Simulation summary

transition-state theory on rev-vdW-DF2//r²SCAN+rVV10 predicts that the reaction [C4H9S]* + Si(OH)(OtBu)3 → OH* + [C4H9S]Si(OtBu)3 (Si(OH)(OtBu)3 = tris(tert-butoxy)(hydroxy)silane) at a full inhibitor layer of butanethiol (bound by BuSH → C4H9S* + ½ H2; 5.7 per nm²), less one molecule per cell, on bare Ru(0001) (1.57 nm² cell, gas at 10 Pa) (remark: not checked against measurements; a surface atom is drawn up, over an unknown barrier; an inhibitor lifts off the surface, over an unknown barrier; from a constrained structure, not a true saddle; the final products' energy is unknown; with estimated vibrations) has a log10 of the net rate per site in s⁻¹ at 150 °C, ignoring competing reactions of -82.9, a log10 of the net rate per site in s⁻¹ at 250 °C, ignoring competing reactions of -67.5 and a log10 of the net rate per site in s⁻¹ at 350 °C, ignoring competing reactions of -57.0. transition-state theory on optB88-vdW//r²SCAN+rVV10 predicts that MoO2Cl2 adsorbed on a full inhibitor layer of 2,2,6,6-tetramethyl-3,5-heptanedione (enol) (bound by Hthd → C11H19O2* + ½ H2; 1.7 per nm²) on clean TiN (100) facet (1.78 nm² supercell) (remark: not checked against measurements; it binds more strongly between the inhibitors; its electronic state is in doubt; the adsorbed precursor is ionized, so this holds only at about one per cell; with estimated vibrations) has an Arrhenius parameter Ea of molecular desorption at 400 °C of 1.19 eV, a lg(k_des/s⁻¹), molecular desorption, T = 250 °C of 4.9, a lg(k_des/s⁻¹), molecular desorption, T = 400 °C of 7.5 and a lg(k_des/s⁻¹), molecular desorption, T = 550 °C of 9.1. transition-state theory on rev-vdW-DF2//r²SCAN+rVV10 predicts that the reaction [C6H5N]H* + AlMe2(OiPr) → [C6H5N]AlMe(OiPr)* + CH4 (AlMe2(OiPr) = isopropoxodimethylaluminium) at a full inhibitor layer of aniline (bound by aniline → C6H6N* + ½ H2; 2.7 per nm²) on clean W(110) (A = 1.48 nm², P = 10 Pa) (remark: not checked against measurements; with estimated vibrations) has an Ea(from adsorbed state, 250 °C) in the Arrhenius rate law of 1.22 eV, a decadic logarithm of the rate coefficient in s⁻¹ for reaction out of the adsorbed state at 250 °C of 1.3, a log10 of the reverse rate constant in s⁻¹ at 250 °C of -0.8 and a log10 of the reaction probability at 250 °C of -8.4. transition-state theory on optB88-vdW//r²SCAN+rVV10 predicts that the reaction Hf(NMe2)4 → C8H23HfN4* + H* (by C-H scission; Hf(NMe2)4 = tetrakis(dimethylamido)hafnium) at a full inhibitor layer of (dimethylamino)trimethylsilane (bound by SiMe3(NMe2) → SiC5H14N* + H*; 2.7 per nm²), less one molecule per cell, on bare Si-Co-Si-terminated CoSi2(111) surface (A = 1.10 nm², P = 10 Pa) (remark: not checked against measurements; assumes that the H is carried off; with estimated vibrations) has a log10 of the net rate per site in s⁻¹ at 150 °C, ignoring competing reactions of -13.7, a log10 of the net rate per site in s⁻¹ at 250 °C, ignoring competing reactions of -11.2 and a log10 of the net rate per site in s⁻¹ at 350 °C, ignoring competing reactions of -10.8.